Simulation summary

With DFT (r2SCAN), we obtain for an O atom (neighbours Ga at 1.82 Å (which has 4 O), In at 2.05 Å (4 O), Zn at 2.17 Å (4 O); 3.08 Å from the defect) at an O vacancy holding one H (charge +1; as H on metal; the missing O was bonded to 2 In and 1 Ga; nearest metals Ga at 1.7 Å, In at 2.1 Å, Zn at 3.3 Å, In at 3.4 Å and In at 3.6 Å) in underdense amorphous InGaZnO4 of density 4.75 g/cm³ (remark: not checked against measurements; a learned potential made the glass; includes a lasting rearrangement of the glass; without the cell's charged background, about 0.2 eV higher per unit of positive charge; with the core hole its sign may differ) an O 1s XPS binding energy shift (initial-state approximation) referenced to the mean of all O sites in the defect-free film of -0.10 eV and an initial-state O 1s core-level binding energy shift relative to the same atom in the defect-free structure of 0.51 eV.